First-principles data

## Ti₂Sr₅N₆ (C2/c), Ti on the Sr site (Ti_Sr), 8f site, fractional coordinates 0.16, 0.38, 0.72
DD-RSH-CAM results
remark: further charges may be stable
(0/+1) defect level below the bottom of the conduction band: 0.26 eV

## Nb₃KO₈ (Cmcm), substitutional Mo impurity at the Nb site (Mo_Nb), 8f site, fractional coordinates 0, 0.37, 0.06
r2SCAN with HSE06 band edges results
(-1/0) defect level below the bottom of the conduction band: 0.07 eV

## ilmenite-type LiNbO3 (R-3), O vacancy
r2SCAN with HSE06 band edges results
remark: further charges may be stable
(+1/+2) defect level below the bottom of the conduction band: 1.42 eV
(0/+1) defect level below the bottom of the conduction band: 1.34 eV

## BaSb2O6 (P-31m), W on Sb's site
DD-RSH-CAM results
(0/+1) defect level below the bottom of the conduction band: 2.06 eV